DFT results

crystal	case	method	remark	core-electron binding energy shift ΔCEBE of In 3d from the In mean in the defect-free film [eV]
melt-quenched amorphous InGaZnO4 (quench rate 3 K/ps)	In atom (neighbours O at 2.10, 2.12, 2.14, 2.16, 2.20 and 2.49 Å; nearest metal Ga at 3.34 Å; 2.63 Å from the defect) at interstitial H (charge +1; as a hydroxyl; nearest metals Zn at 2.4 Å, Zn at 2.5 Å, In at 2.6 Å, In at 2.8 Å and Ga at 3.3 Å)	r2SCAN ΔSCF	not checked against measurements; a learned potential made the glass; without the cell's charged background, about 0.2 eV higher per unit of positive charge	0.16